Calculated properties

## self-trapped holes (a peroxide at charge +2) in amorphous In-Ga-Zn oxide (In:Ga:Zn = 1:1:2)
DD-PBE0 results
remark: a learned potential made the glass; not checked against measurements, and a related check on crystals missed
VBM-referenced (+2/0) transition level standard deviation over sites at the upper edge of the valence band: 0.14 eV